First-principles data

Y substituting for Hf in HfCrPt6 [P4/mmm] (1 in 4) was studied in DFT-LDA, where its DOS near EF (about ±0.4 eV) equals 0.893 states/eV per atom, its spin polarization near the Fermi level equals 53.95 %, its net spin magnetic moment per cell equals 10.61 Bohr magnetons and its highest spin moment of any atom equals 2.722 Bohr magnetons.

The point defect Sn_Mo in cubic MoBaO₃ (1 in 8) was studied in r2SCAN meta-GGA, where its DOS near EF (about ±0.4 eV) equals 0.370 states/eV per atom.